First-principles data

At the r²SCAN ΔSCF on r²SCAN+rVV10 geometries level, an S atom (in CH3O3S; bonded to 3 O and C) of reacted MeSO3H (split into CH3O3S (on Hf) and H (on O)) on amorphous HfO2 with 6.7 OH per nm² (coverage 0.84 per nm²) (remark: not checked against measurements; one small patch, and a learned potential made the glass; other products may be lower) shows a S 2p3/2 core-level shift (CLS) referenced to S with 3 O and one C as bonded neighbors in the free methanesulfonic acid molecule of -2.09 eV, an initial-state part of the S 2p3/2 shift (relative to S bonded to 3 O and C in gaseous MeSO3H) of -0.59 eV and a final-state (screening) part of the S 2p3/2 shift (relative to S bonded to 3 O and C in gaseous MeSO3H) of -1.50 eV.